Q: What does PBEsol on rescaled r2SCAN geometries give for an excess boron atom in a-Ru₅₀Ta₅₀ (in one cell, at the highest saddle of the easiest endless path, with nearby atoms Ru 2.05, Ru 2.07, Ta 2.21, Ta 2.22, Ru 2.50, Ta 2.51, Ta 2.70 Å away, without zero-point energy) (remark: not checked against measurements; one hop may have a higher saddle; an unconverged hop may be higher; a learned potential made the glass)?
A: The permeation activation energy of boron per atom, relative to α-rhombohedral B is 0.67 eV and the activation barrier for diffusion is 2.01 eV.

Task: estimate the HSE06 on r2SCAN geometries result for a Ga atom (bonded to 4 O; 3.91 Å from the defect) at an O vacancy (charge 0; the missing O was bonded to 1 In and 2 Ga; nearest metals Ga at 1.4 Å, In at 1.9 Å, Ga at 2.2 Å, In at 3.6 Å and Ga at 3.7 Å) in amorphous indium-gallium oxide (1:1 In:Ga) (remark: such values missed their lab check; a learned potential made the glass).
Answer: ⁷¹Ga NMR quadrupolar coupling parameter C_Q -10.7 MHz

Q: What does rev-vdW-DF2 give for the reaction WCl₆* → WCl₅* + Cl* on Si-terminated tetragonal WSi₂(112) precovered with 3.2 N(CH₃)₂ per nm² (1.24 nm² cell) (remark: this method missed its lab check on clean surfaces' barriers; it may split as it lands)?
A: The ETS − EIS, with the adsorbed reactant as initial state is 0.08 eV.

Task: estimate the HSE06 ΔSCF on r2SCAN+rVV10 geometries result for a Si atom (in C2H9N2Si; bonded to H and 2 N, and to O of the surface) of the adsorbed product of the step O-SiH(NMe2)2* + NH3 → O-SiH(NH2)(NMe2)* + HNMe2 (earlier: SiH(NMe2)3 binds at O-H and loses NMe2 as HNMe2) on α-cristobalite SiO2(101) with 4.9 single silanols per nm² (coverage 0.61 per nm²) (remark: its lab check passed, but had no case like this; the product may have lower forms).
Answer: binding energy Eb of the silicon 2p3/2 level with respect to the vacuum level of the surface without adsorbates (calibrated to one measured line) 107.63 eV and Si 2p3/2 BE shift from the substrate signal -1.07 eV

Task: estimate the HSE06 result for the cadmium-sulfur pair (Cd_Ga–S_N) in GaN (charge +1, spin 1/2, about C1 symmetry, nucleus: N with 3 Ga at 1.90 to 1.92 Å and 1 Cd at 2.10 Å, 3.63 Å from the atom with the most spin).
Answer: isotropic hyperfine parameter A_iso of ¹⁴N 2.23 MHz, ¹⁴N anisotropic hyperfine constant b (A∥ = a + 2b) 4.02 MHz, quadrupolar coupling constant CQ for nitrogen-14 -0.94 MHz, EFG asymmetry parameter η 0.81, local spin population from Voronoi analysis 0.075 electrons and s-orbital spin population in the atom's PAW sphere 0.002 electrons

Task: estimate the HSE06 result for Ag on C's site in C [Fd-3m] (charge +2, spin 1/2, about C3v symmetry, nucleus: C with 3 C at 1.49 Å and 1 Ag at 1.89 Å, with the most spin).
Answer: A_iso(¹³C) 74.3 MHz, axial component b of the carbon-13 hyperfine tensor (A∥ = a + 2b) 59.4 MHz, local spin population from Voronoi analysis 0.473 electrons, s-orbital spin population in the atom's PAW sphere 0.021 electrons and p-projected spin magnetization within the atom's PAW sphere 0.320 electrons

Task: estimate the ωB97M-V/SMD//B3LYP-D4 with no outer waters result for the electrode reaction [TiCl(OH)₄]⁻ + H₂O + H⁺ + e⁻ ⇄ [TiCl(OH)₃(H₂O)₂]⁻ (aqueous) (remark: this method missed its lab check; the method's mean absolute error on like measurements is 0.49 V).
Answer: standard reduction potential vs. SHE -0.56 V

Q: What does r2SCAN+rVV10//rev-vdW-DF2 give for *RuCl₂(CO) → *RuCl(CO) + *Cl on the Al/Ru-terminated RuAl(110) facet (remark: the same calculation in rev-vdW-DF2 missed its lab check; the slab's lower magnetic state isn't used)?
A: The ETS − EIS, with the adsorbed reactant as initial state is 0.10 eV.

Task: estimate the r2SCAN + one-dimensional multiphonon theory with HSE06 coupling result for a substitutional phosphorus impurity at the silicon site in ZrSiO₄ [I4₁/amd, No. 141] (net spin 1 μB at charge 0 and 0 μB at charge -1, in a metastable form at charge 0) (remark: one charge is never the lowest (negative U); it has rearranged away from the named sites; a lower electronic state was found; one vibration describes it poorly; near or past the s-wave limit, so it only shows fast capture; such values missed their lab check badly, and real capture can be far faster).
Answer: electron-capture cross section of the 0 charge state at 300 K, direct multiphonon process 4.6e-15 cm²

Q: What does PBEsol give for vacancy-compensated Pr-doped Pca2₁ HfO₂, Pr on 6.25% of cation sites and vacancies on 1.56% of O sites (stress-free, one quasi-random Hf30Pr2O63 cell, uniform polarization reversal with oxygen crossing the cation planes, through Pbcm) (remark: not checked against measurements)?
A: The ferroelectric switching barrier is 153.7 meV per formula unit, the ΔE between final and initial polarization states, E_final − E_initial, with dopants kept on their original sites is 4.7 meV per formula unit and the switched charge density along c divided by two (Ps) is 66.6 μC cm⁻².

Task: estimate the optB88-vdW//rev-vdW-DF2 result for the reaction Ni(EtCp)2* → Ni(EtCp)* + (EtCp)* on Ni/Si-terminated NiSi(111) precovered with 3.9 I per nm² (1.54 nm² cell) (remark: the same calculation in rev-vdW-DF2 missed its lab check on clean surfaces' barriers; the barrier may be too high, as the path starts above the reactants' lowest state; the clean surface's value is doubtful).
Answer: TS energy shift, covered minus clean surface, gas-referenced 0.89 eV

Task: estimate the r2SCAN+rVV10 result for the reaction InMe2* → InMe* + Me* (further dissociation; following InMe3 → InMe2* + Me*; the grafted In is bonded to two O of the surface) on clean wurtzite ZnO(10-10) surface (1.34 nm² cell) (remark: not checked against measurements).
Answer: Ea 0.78 eV